HSE06 + spin-orbit coupling predicts that n-type carriers in BiInS2 in C2/m has a Seebeck coefficient S at T = 300 K and doping concentration 1e+18 cm⁻³ of 15 μV/K, a Seebeck coefficient S at T = 300 K and doping concentration 1e+19 cm⁻³ of 15 μV/K, a Seebeck coefficient S at T = 300 K and doping concentration 1e+20 cm⁻³ of 12 μV/K and a Seebeck coefficient S at T = 300 K and doping concentration 1e+21 cm⁻³ of -38 μV/K.